DFT results

Crystal, Space group, System, Functional, Result
triclinic C14H22Cl2Cu2N4O2, P-1, under 2 GPa, HSE06+D3(BJ), calculated minimum direct band gap 1.462 eV
tetragonal Ta3Au2, I4/mmm, -, MACE-MPA-0 (machine-learned potential), lowest optical-branch frequency at the BZ center (negative for an imaginary mode) 74.00 cm⁻¹
tetragonal Ti4CrMoNi2, P4/mmm, -, DFT (PBEsol), bulk elastic modulus 177 GPa
trigonal HgInTeI, P3m1, +0.8% (0001) biaxial strain, MACE-MPA-0+D3(BJ) (machine-learned potential), V/N 36.6 Å³/atom
FeGe4O4, Ibam, -, r2SCAN+rVV10, ΔH_f -0.80 eV atom⁻¹
rhombohedral RuNiGe2Si2, R-3m, -, SevenNet-l3i5 (machine-learned potential), single-crystal elastic constant C44 18.37 GPa; Poisson's ratio (Voigt–Reuss–Hill average) 0.459; longitudinal wave speed c_L in a polycrystal 4.973 km/s; shear sound speed (polycrystalline) 1.364 km/s; Θ_D (elastic) 187.0 K
trigonal TiSTe, P3m1, -, r2SCAN+D3(BJ), V/N 23.4 Å³/atom
C20H18, C2, at 4.5 GPa, r2SCAN+D3(BJ), longest center-to-vertex distance in the C coordination polyhedron 1.496 Å; relative change in volume ΔV/V_0 -18.22 %